At the PBEsol level, CrO2Rb (R-3m) (at 10 GPa) shows a magnetization M of 0.73 Bohr magnetons per atom.